Calculated properties

Co2RhNi3Cd6 (Immm) | SevenNet-l3i5 (machine-learned potential) | bulk modulus B0 129 GPa